First-principles data

crystal & space group & system & theory & remark & result \\
\hline
UAg2O4 & Cmmm & - & r2SCAN & doubtful & orientationally averaged electronic relative permittivity εr,∞ 5.029; n_avg (long-wavelength limit, mean over directions) 2.242 \\
WAlO4 & C2/m & +2% biaxial strain in the (100) plane & PET-MAD-S 1.6+D3(BJ) (machine-learned potential) & - & strain energy 10.47 meV per atom; direction-averaged in-plane stress σip (positive for tension) 8.260 GPa \\
ZrHf2PbO7 & P2_1/m & - & r2SCAN+rVV10 & doubtful: it includes the strain energy of another functional's geometry & E_f -3.41 eV atom⁻¹ \\
V2Se3 & R-3c & - & r2SCAN & not the ground state; doubtful & crystallographic density Dx 6.084 g/cc; average nearest-neighbor distance 2.476 Å; lattice parameter along the a axis 6.181 Å; cell parameter along the c axis 16.77 Å; mean distance between the selenium site and the 4 closest atoms 2.504 Å \\